DFT results

When HgGeSe [Pmn2₁] is calculated with r²SCAN+rVV10, the electron mass (along a) is 0.16 m_e, the electron mass (along b) is 0.30 m_e and the electron mass (along c) is 0.36 m_e.
When Np₂LiRb₃S₆ [C2/m] is calculated with r²SCAN+rVV10, the electron mass (along b) is 4.8 m_e and the electron mass (along a) is 14 m_e.
When TlGeIO6 [P312] is calculated with DFT-r2SCAN, the electron mass (in the ab plane) is 0.51 m_e and the electron mass (along c) is 0.42 m_e.
When Cd₂SiS₄ [I-42m] is calculated with r²SCAN+rVV10, the electron mass (in the ab plane) is 0.24 m_e and the electron mass (along c) is 0.34 m_e.
We ran DFT-r2SCAN on Mo₂PuCsO₈ [P-3m1] and found that its electron mass (in the ab plane) is 3.8 m_e.
We ran DFT-r2SCAN on RhAgCsF₆ [P312] and found that its electron mass (in the ab plane) is 31 m_e.
We ran DFT-r2SCAN on Tl₃Rb₂CsF₆ [C2/m] and found that its electron mass (at 16° from [10−1]) is 0.40 m_e, its electron mass (along b) is 0.54 m_e and its electron mass (at 26° from [101]) is 0.58 m_e.
When ZnCuKS₂ [Cmme] is calculated with DFT-r2SCAN, the electron mass (along c) is 0.37 m_e, the electron mass (along a) is 0.39 m_e and the electron mass (along b) is 0.61 m_e.
We ran r²SCAN+rVV10 on U₂PaTl₂Se₆ [C2/m] and found that its electron mass (along b) is 1.2 m_e, its electron mass (along a) is 1.6 m_e and its electron mass (normal to the ab plane) is 12 m_e.
We ran r²SCAN+rVV10 on C₇H₆BFO₃ [P-1] and found that its electron mass (at 8° from a) is 5.5 m_e, its electron mass (at 7° from the normal to the ac plane) is 14 m_e and its electron mass (at 17° from c) is 28 m_e.
When SrRu(BO3)2 [R-3] is calculated with DFT-r2SCAN, the electron mass (in the ab plane) is 7.8 m_e and the electron mass (along c) is 31 m_e.
When HgTlRbCl₆ [P312] is calculated with r²SCAN+rVV10, the electron mass (in the ab plane) is 1.0 m_e and the electron mass (along c) is 0.92 m_e.